Calculated properties

Within GGA-PBEsol, a single Al adatom at a close-packed step on the Nb(110) surface is found to have a shortest distance to an Nb atom at the bottom of the step of 2.64 Å, a Bader charge at the foot of the step of -0.02 e and an absolute Hirshfeld spin magnetic moment at the base of the step of 0.00 Bohr magnetons.